First-principles data

## Ge<sub>5</sub>SiN<sub>8</sub> (R-3m, rhombohedral)
GGA-PBEsol results
volume: 9.7 A^3/atom

## Hg<sub>6</sub>S<sub>2</sub>SeTe<sub>3</sub> (Cm, monoclinic)
Stillinger-Weber (force field) results
softest optical mode frequency at q = 0 (negative if unstable): 38.99 cm^-1